Crystal & Space group & Method & Remark & Enthalpy of mixing ΔH$_{mix}$ from the Pmm2 end members YGa$_2$AlN$_4$ and YIn$_2$AlN$_4$ [meV per atom] \\
\hline
AlGaInN$_4$Y & #6 & TPSS & doubtful: it includes the strain energy of another functional's geometry & 0.472 \\